Compound & Space group & System & Theory & Remark & Result \\
\hline
PrCu2Ge2 & I4/mmm & (100) surface, 4.1 Å film & PBEsol+SOC & - & DOS within ~0.2 eV of E$_F$ 1.741 states/eV per atom; largest local magnetic moment (spin contribution) 2.048 Bohr magnetons; magnitude of the largest atomic orbital magnetic moment 1.621 Bohr magnetons \\
Te$_2$As$_2$S & R$\bar{3}$m, #166 & - & HSE06+D3 & doubtful & m$_h$* (harmonic average over directions) 0.300 m_0 \\
SnAu$_2$F$_8$ & P$\bar{1}$, #2 & - & HSE06+D3(BJ) & doubtful & CBM effective mass 3.69 m_0 \\
TlSbO$_4$(100) surface & Cmmm, #65 & thickness t = 13.7 Å & GGA-PBEsol & - & surface energy 1.54 J/m² \\
Hf5Ru4In & P4/mmm & (110) surface, 9.0 Å film & r²SCAN & - & surface energy 2.13 J/m² \\
Ti2Ir & I4/mmm & (100) surface, 4.6 Å film & r²SCAN & - & surface energy 2.95 J/m² \\
Sc$_4$AlInSi$_4$ & P4/m, #83 & - & GGA-PBEsol & - & cell volume per atom 17.6 Å³/atom \\
Cd$_2$ZnHgSe$_2$Te$_2$ & Cm, #8 & - & OFR2 & doubtful: it includes the strain energy of another functional's geometry & mixing enthalpy with respect to R3m CdZnSeTe and R3m CdHgSeTe -2.148 meV atom⁻¹ \\
Ni$_8$Cu & I4/mmm, #139 & neutral Cu$_{\mathrm{Ni}}$ center (next to 1 Cu and 11 Ni), 27-atom supercell, Ni-rich conditions & r²SCAN & - & E$_{form}$ -0.11 eV \\
H$_4$CoO$_2$Br$_2$ & C2/m, #12 & I$_{\mathrm{Br}}$ center, sublattice concentration 1/6 & LDA+U & - & total spin magnetic moment of the cell 9 Bohr magnetons; largest local magnetic moment (spin contribution) 2.569 Bohr magnetons \\
In$_4$Ga$_3$As$_2$Sb$_5$ & P1, #1 & - & GGA-PBEsol & - & a-axis lattice constant 4.011 Å; cell parameter along the b axis 9.047 Å; c-axis lattice parameter 10.31 Å \\
Ba$_3$ScPb$_2$O$_9$ & P$\bar{3}$m1, #164 & neutral V$_{\mathrm{Ba}}$ center (site 2 of 2), 30 atoms per supercell & HSE & - & DOS within ~0.4 eV of E$_F$ 0.663 states/eV per atom \\
CaScAu$_4$(101) surface & P4/mmm, #123 & thickness t = 13.3 Å & HISS & - & calculated band gap 0.00 eV \\
Sc3AlN4 & Pmmn & (010) surface, 11.1 Å film & r²SCAN & - & calculated direct gap E$_g$,dir 0.820 eV \\
La$_3$RhIn$_4$ & Im$\bar{3}$m, #229 & - & r²SCAN & - & cell volume per atom 27.9 Å³/atom \\
AlBN2 & R3m & (11-20) surface, 8.5 Å film & GGA-PBEsol & - & ionization potential 5.06 eV \\
Pb2SSe & P4/nmm & (001) surface, 12.3 Å film & r²SCAN & - & conduction band minimum below the vacuum level 3.20 eV \\
GaAlN2 & Pna21 & (010) surface, 6.3 Å film & TASK & - & calculated direct gap E$_g$,dir 3.779 eV \\
TaCoNi2 & - & (100) film, about 7 Å thick, with Fe for the outermost Co & r²SCAN & - & net magnetic moment μ 0.43 μB/atom \\
KLaS2 & R-3m & (11-20) surface, 4.2 Å film & r2SCAN+D3(BJ)-ATM & - & ionization potential 4.94 eV \\
MnRh$_5$In$_4$ & P4/mmm, #123 & - & HSE03 & - & net magnetic moment μ 0.49 μB/atom \\
Ba$_2$MgAl$_3$Ge$_4$ & P$\bar{4}$m2, #115 & - & SCAN & - & DOS within ~0.4 eV of E$_F$ 0.271 states/eV per atom \\
Ti$_2$TaZn$_6$(10$\bar{1}$0) surface & P6/mmm, #191 & thickness t = 18.9 Å & r²SCAN & - & work function 4.76 eV \\
IrSn$_2$ & - & (311)-oriented film, about 8 Å thick, with germanium in place of the outermost tin & HSE & - & calculated band gap 0.00 eV \\